cyclo[CH2CHCHCH2CHCHCHCH] adsorbed on Cu(111) was studied in optB88-vdW//rev-vdW-DF2 (remark: the same calculation in rev-vdW-DF2 missed its lab check on binding energies), where its harmonic Gibbs free energy of adsorption at 10 Pa and 200 °C equals 0.55 eV, its harmonic Gibbs free energy of adsorption at 10 Pa and 300 °C equals 0.82 eV and its harmonic Gibbs free energy of adsorption at 10 Pa and 400 °C equals 1.09 eV. CH3 adsorbed on Ru(10-15) was studied in rev-vdW-DF2 (remark: this method missed its lab check on binding energies), where its harmonic Gibbs free energy of adsorption at 10 Pa and 200 °C equals -1.43 eV, its harmonic Gibbs free energy of adsorption at 10 Pa and 300 °C equals -1.20 eV and its harmonic Gibbs free energy of adsorption at 10 Pa and 400 °C equals -0.96 eV. CH3CHCHC(CH3)O adsorbed on the Al/Sc-terminated Al3Sc(111) surface was studied in RPBE//rev-vdW-DF2 (remark: the same calculation in rev-vdW-DF2 missed its lab check on binding energies), where its harmonic Gibbs free energy of adsorption at 10 Pa and 200 °C equals 0.67 eV, its harmonic Gibbs free energy of adsorption at 10 Pa and 300 °C equals 0.97 eV and its harmonic Gibbs free energy of adsorption at 10 Pa and 400 °C equals 1.27 eV. Within RPBE//rev-vdW-DF2, the SiH2F2 adsorbate on a Mo/Si-terminated (110) slab of tetragonal MoSi2 (remark: the same calculation in rev-vdW-DF2 missed its lab check on binding energies) is found to have a harmonic Gibbs free energy of adsorption at 10 Pa and 200 °C of 0.62 eV, a harmonic Gibbs free energy of adsorption at 10 Pa and 300 °C of 0.87 eV and a harmonic Gibbs free energy of adsorption at 10 Pa and 400 °C of 1.11 eV. Within r2SCAN+rVV10//rev-vdW-DF2, CH3OH adsorbed on Si-terminated MnP-type RhSi(011) (axes b < a < c) (remark: the same calculation in rev-vdW-DF2 missed its lab check on binding energies) is found to have a harmonic Gibbs free energy of adsorption at 10 Pa and 200 °C of 0.16 eV, a harmonic Gibbs free energy of adsorption at 10 Pa and 300 °C of 0.40 eV and a harmonic Gibbs free energy of adsorption at 10 Pa and 400 °C of 0.63 eV. Within optB88-vdW//rev-vdW-DF2, AlH2(Me-amd) on Al/Ni-terminated NiAl(110) (Me-amd: N,N'-dimethylacetamidinate) (remark: the same calculation in rev-vdW-DF2 missed its lab check on binding energies) is found to have a harmonic Gibbs free energy of adsorption at 10 Pa and 200 °C of -0.70 eV, a harmonic Gibbs free energy of adsorption at 10 Pa and 300 °C of -0.43 eV and a harmonic Gibbs free energy of adsorption at 10 Pa and 400 °C of -0.16 eV. Within r2SCAN+rVV10//rev-vdW-DF2, Si3H8 adsorbed on the Si/Ti-terminated Ti5Si3(0001) surface (remark: the same calculation in rev-vdW-DF2 missed its lab check on binding energies; run without spin, with rev-vdW-DF2's change with spin added; the program warned about an electronic state) is found to have a harmonic Gibbs free energy of adsorption at 10 Pa and 200 °C of -1.38 eV, a harmonic Gibbs free energy of adsorption at 10 Pa and 300 °C of -1.10 eV and a harmonic Gibbs free energy of adsorption at 10 Pa and 400 °C of -0.82 eV. Rh(MeCp)(chd) adsorbed on Rh(111) (chd: 1,3-cyclohexadiene) was studied in rev-vdW-DF2 (remark: this method missed its lab check on binding energies), where its harmonic Gibbs free energy of adsorption at 10 Pa and 200 °C equals -0.07 eV, its harmonic Gibbs free energy of adsorption at 10 Pa and 300 °C equals 0.20 eV and its harmonic Gibbs free energy of adsorption at 10 Pa and 400 °C equals 0.47 eV. Within rev-vdW-DF2, Mo((CH3)3CN)2Cl2 adsorbed on Mo(110) (remark: this method missed its lab check on binding energies; some starts fell apart, so it may be short-lived) is found to have a harmonic Gibbs free energy of adsorption at 10 Pa and 200 °C of -4.00 eV, a harmonic Gibbs free energy of adsorption at 10 Pa and 300 °C of -3.67 eV and a harmonic Gibbs free energy of adsorption at 10 Pa and 400 °C of -3.34 eV. Within rev-vdW-DF2, Al(C2H5)Cl2(ads) on Al-terminated CuAl2(001), θ phase (remark: this method missed its lab check on binding energies) is found to have a harmonic Gibbs free energy of adsorption at 10 Pa and 200 °C of -0.36 eV, a harmonic Gibbs free energy of adsorption at 10 Pa and 300 °C of -0.09 eV and a harmonic Gibbs free energy of adsorption at 10 Pa and 400 °C of 0.18 eV. SiF2 adsorbed on Si-terminated C54-TiSi2(111) was studied in optB88-vdW//rev-vdW-DF2 (remark: the same calculation in rev-vdW-DF2 missed its lab check on binding energies), where its harmonic Gibbs free energy of adsorption at 10 Pa and 200 °C equals -0.35 eV, its harmonic Gibbs free energy of adsorption at 10 Pa and 300 °C equals -0.10 eV and its harmonic Gibbs free energy of adsorption at 10 Pa and 400 °C equals 0.14 eV. Within rev-vdW-DF2, surface-bound SiH3CH2CHCH2 on silicon-terminated CoSi2(111) (remark: this method missed its lab check on binding energies) is found to have a harmonic Gibbs free energy of adsorption at 10 Pa and 200 °C of 0.66 eV, a harmonic Gibbs free energy of adsorption at 10 Pa and 300 °C of 0.94 eV and a harmonic Gibbs free energy of adsorption at 10 Pa and 400 °C of 1.22 eV. c-CH2CH2CH2CH2CHCH adsorbed on TiSi(210) with Si termination (cell axes b < c < a) was studied in optB88-vdW//rev-vdW-DF2 (remark: the same calculation in rev-vdW-DF2 missed its lab check on binding energies), where its harmonic Gibbs free energy of adsorption at 10 Pa and 200 °C equals 0.32 eV, its harmonic Gibbs free energy of adsorption at 10 Pa and 300 °C equals 0.56 eV and its harmonic Gibbs free energy of adsorption at 10 Pa and 400 °C equals 0.80 eV. Within r2SCAN+rVV10//rev-vdW-DF2, CH3NH2 adsorbed on the Ir(111) surface (remark: the same calculation in rev-vdW-DF2 missed its lab check on binding energies) is found to have a harmonic Gibbs free energy of adsorption at 10 Pa and 200 °C of -0.43 eV, a harmonic Gibbs free energy of adsorption at 10 Pa and 300 °C of -0.18 eV and a harmonic Gibbs free energy of adsorption at 10 Pa and 400 °C of 0.07 eV. Within rev-vdW-DF2, AlBr adsorbed on Al-terminated Al3Ti(110) (remark: this method missed its lab check on binding energies) is found to have a harmonic Gibbs free energy of adsorption at 10 Pa and 200 °C of -0.91 eV, a harmonic Gibbs free energy of adsorption at 10 Pa and 300 °C of -0.68 eV and a harmonic Gibbs free energy of adsorption at 10 Pa and 400 °C of -0.44 eV. Within optB88-vdW//rev-vdW-DF2, SiH2I2 adsorbed on the Co/Si-terminated CoSi(100) surface (remark: the same calculation in rev-vdW-DF2 missed its lab check on binding energies; an adsorbate has partly split; some starts fell apart, so it may be short-lived) is found to have a harmonic Gibbs free energy of adsorption at 10 Pa and 200 °C of -1.10 eV, a harmonic Gibbs free energy of adsorption at 10 Pa and 300 °C of -0.83 eV and a harmonic Gibbs free energy of adsorption at 10 Pa and 400 °C of -0.57 eV. Within optB88-vdW//rev-vdW-DF2, AlCl3 adsorbate on Al-terminated γ-TiAl (110) (remark: the same calculation in rev-vdW-DF2 missed its lab check on binding energies) is found to have a harmonic Gibbs free energy of adsorption at 10 Pa and 200 °C of -0.74 eV, a harmonic Gibbs free energy of adsorption at 10 Pa and 300 °C of -0.49 eV and a harmonic Gibbs free energy of adsorption at 10 Pa and 400 °C of -0.25 eV. Within optB88-vdW//rev-vdW-DF2, surface-bound HCN on silicon-terminated Mo3Si(110) (remark: the same calculation in rev-vdW-DF2 missed its lab check on binding energies) is found to have a harmonic Gibbs free energy of adsorption at 10 Pa and 200 °C of -0.16 eV, a harmonic Gibbs free energy of adsorption at 10 Pa and 300 °C of 0.11 eV and a harmonic Gibbs free energy of adsorption at 10 Pa and 400 °C of 0.37 eV. Ni(EtCp)2 adsorbed on Ni(111) was studied in rev-vdW-DF2 (remark: this method missed its lab check on binding energies), where its harmonic Gibbs free energy of adsorption at 10 Pa and 200 °C equals -0.55 eV, its harmonic Gibbs free energy of adsorption at 10 Pa and 300 °C equals -0.24 eV and its harmonic Gibbs free energy of adsorption at 10 Pa and 400 °C equals 0.06 eV. Within r2SCAN+rVV10//rev-vdW-DF2, surface-bound HN(CH3)2 on aluminum-terminated RuAl(100) (remark: the same calculation in rev-vdW-DF2 missed its lab check on binding energies) is found to have a harmonic Gibbs free energy of adsorption at 10 Pa and 200 °C of 0.09 eV, a harmonic Gibbs free energy of adsorption at 10 Pa and 300 °C of 0.34 eV and a harmonic Gibbs free energy of adsorption at 10 Pa and 400 °C of 0.59 eV. Within rev-vdW-DF2, CH3F* on the N-terminated ε-TaN(10-11) surface (remark: this method missed its lab check on binding energies) is found to have a harmonic Gibbs free energy of adsorption at 10 Pa and 200 °C of 0.29 eV, a harmonic Gibbs free energy of adsorption at 10 Pa and 300 °C of 0.51 eV and a harmonic Gibbs free energy of adsorption at 10 Pa and 400 °C of 0.73 eV. Al(C2H5)I2 adsorbed on Al-terminated Al3Ta(110) was studied in RPBE//rev-vdW-DF2 (remark: the same calculation in rev-vdW-DF2 missed its lab check on binding energies), where its harmonic Gibbs free energy of adsorption at 10 Pa and 200 °C equals 0.33 eV, its harmonic Gibbs free energy of adsorption at 10 Pa and 300 °C equals 0.61 eV and its harmonic Gibbs free energy of adsorption at 10 Pa and 400 °C equals 0.90 eV. AlH2Cp adsorbed on Al/Ir-terminated IrAl(110) was studied in RPBE//rev-vdW-DF2 (remark: the same calculation in rev-vdW-DF2 missed its lab check on binding energies; a bond is so stretched that an adsorbate may be little more than its pieces), where its harmonic Gibbs free energy of adsorption at 10 Pa and 200 °C equals -1.04 eV, its harmonic Gibbs free energy of adsorption at 10 Pa and 300 °C equals -0.73 eV and its harmonic Gibbs free energy of adsorption at 10 Pa and 400 °C equals -0.42 eV. Within RPBE//rev-vdW-DF2, TiI3 adsorbed on the N/Ti-terminated TiN(100) surface (remark: the same calculation in rev-vdW-DF2 missed its lab check on binding energies) is found to have a harmonic Gibbs free energy of adsorption at 10 Pa and 200 °C of -0.40 eV, a harmonic Gibbs free energy of adsorption at 10 Pa and 300 °C of -0.11 eV and a harmonic Gibbs free energy of adsorption at 10 Pa and 400 °C of 0.18 eV.